[PBEsol on r²SCAN geometries] pentatitanium trisilicide in P6₃/mcm, #193, Sn interstitial defect (remark: not checked against measurements; it pushes an atom of Si off its site): solution energy (against bulk Sn) = 0.85 eV